BH(ads) on Rh(211) by rev-vdW-DF2 (remark: this method missed its lab check) -> formation energy (against BH3(g) and H2(g)) -2.41 eV
unsupported 6-cation-layer HfO₂ (001) slab cleaved from the monoclinic P21/c phase, 1 H₂O adsorbed on each surface per 26 Å² cell by r2SCAN+rVV10 (remark: not checked against measurements; sensitive to the arrangement of H; the k-mesh can miss a band edge) -> ionisation energy (mean of both faces) 7.12 eV, electron affinity (mean of both faces) 2.46 eV, calculated band gap (counting any surface states) 4.66 eV
reaction H2* + F* → HF* + H* on Mo(110) precovered with 8.0 O per nm², supercell area of 1.12 nm² by rev-vdW-DF2 -> H-H distance in the transition state (breaking bond) 1.05 Å, H-F distance in the transition state (forming bond) 1.20 Å, magnitude of the transition state's imaginary frequency (rigid slab) 792 cm-1, net Bader charge on the adsorbate in the transition state -0.62 e, zero-point correction to the forward barrier -0.01 eV
InGaZnO₄ (amorphous), O atom (bonded to 3 Ga; to 1 In and 2 Ga without the defect; 2.89 Å from the defect) at interstitial H (charge -1; as H on metal; nearest metals In at 1.8 Å, Zn at 2.0 Å, Ga at 2.9 Å, Ga at 3.0 Å and Ga at 3.2 Å) by r2SCAN (remark: not checked against measurements; a learned potential made the glass; usually not the lowest form at this charge; includes a lasting rearrangement of the glass; without the cell's charged background, about 0.2 eV higher per unit of positive charge; with the core hole its sign may differ) -> initial-state O 1s binding-energy shift (relative to its element's mean in the defect-free film) -0.29 eV, initial-state O 1s binding-energy shift (relative to the same atom without the defect) -0.13 eV
Zr(OMe)4 adsorbed on hydroxylated α-Al2O3(0001), with 15.3 bridging OH per nm², adsorbed without dissociation, 0.73/nm² by r2SCAN+rVV10 -> shortest bond from adsorbate Zr to surface O 2.42 Å, shortest hydrogen bond (O-H···O, from the surface's H to the acceptor) 1.61 Å, largest change in Zr-O bond length on adsorption 0.152 Å, largest change in C-O bond length on adsorption 0.013 Å
amorphous In-Ga-Zn oxide (In:Ga:Zn = 2:1:2), In atom (bonded to 5 O; 3.25 Å from the defect) at an O vacancy (charge 0; the missing O was bonded to 3 In; nearest metals In at 1.8 Å, In at 1.9 Å, In at 2.5 Å, In at 3.2 Å and Zn at 3.5 Å) by HSE06 on r2SCAN geometries (remark: such values missed their lab check, which had only other elements; a learned potential made the glass) -> quadrupole coupling C_Q of ¹¹⁵In 188 MHz
gas-phase reaction Zr(NEtMe)4 + H2S → Zr(NEtMe)3(SH) + HNEtMe by ωB97M(2)//PBE0-D3(BJ) (remark: not checked against measurements) -> reaction enthalpy at 298 K -51.0 kJ/mol
bare Co(0001) slab, surface Co atom (bonded to 9 Co, and to Cl of the adsorbate; 0.1 Å above the adsorbate-free surface's top heavy atom; one of 4 alike) beside intact adsorbed HfCl4, adsorption density 1.19 nm⁻² by r2SCAN ΔSCF on r2SCAN+rVV10 geometries (remark: its lab check passed, but had no case like this; about the mean of a spin-split line) -> core-level Co 2p3/2 binding-energy shift (relative to the substrate's own line) -0.17 eV, initial-state part of the Co 2p3/2 shift (relative to the substrate's own line) -0.18 eV, final-state (screening) part of the Co 2p3/2 shift (relative to the substrate's own line) 0.01 eV
reaction ZrCl4* + SiH3* → ZrCl3* + SiH3Cl* on Si-terminated ZrSi2(021) (axes c < a < b) by harmonic transition-state theory on r2SCAN+rVV10//rev-vdW-DF2 (remark: the same calculation in rev-vdW-DF2 missed its lab check on barriers; the saddle has no imaginary mode on a rigid slab) -> log10 of the forward rate constant in s⁻¹ (200 °C, per site at unit coverages) 1.8, log10 of the forward rate constant in s⁻¹ (300 °C, per site at unit coverages) 3.5, log10 of the forward rate constant in s⁻¹ (400 °C, per site at unit coverages) 4.7, log10 of the backward rate constant in s⁻¹ (300 °C, per site at unit coverages) 10.4
neutral N atom interacting with a neutral Ar atom in vacuum, energetically most favorable electronic state identified by scalar-relativistic r2SCAN -> highest occupied orbital energy (0.8 Å apart) -3.71 eV, highest occupied orbital energy (0.9 Å apart) -3.86 eV, highest occupied orbital energy (1 Å apart) -4.08 eV, highest occupied orbital energy (1.1 Å apart) -4.29 eV, highest occupied orbital energy (1.2 Å apart) -4.44 eV, highest occupied orbital energy (1.3 Å apart) -4.54 eV
AuCu3-type Ga₃Sc, (111) surface orientation, [10-1] transport direction, no grain boundaries, purely diffuse surface scattering by r2SCAN + a Boltzmann size-effect model (remark: not checked against measurements; its bulk resistivity comes from a calculation that missed its lab check) -> thin-film resistivity at 295 K (5 nm thick) 20.1 μΩ cm, thin-film resistivity at 295 K (10 nm thick) 16.4 μΩ cm, thin-film resistivity at 295 K (20 nm thick) 14.4 μΩ cm
a-GaZnO (Ga:Zn = 1:5), O atom (bonded to 1 Ga and 2 Zn; 3.18 Å from the defect) at an O vacancy (charge 0; the missing O was bonded to 1 Ga and 3 Zn; nearest metals Zn at 1.3 Å, Zn at 1.6 Å, Zn at 1.8 Å, Ga at 2.3 Å and Zn at 3.3 Å) by LAK on r2SCAN geometries (remark: such values missed their lab check; a learned potential made the glass) -> quadrupole coupling C_Q of ¹⁷O 5.14 MHz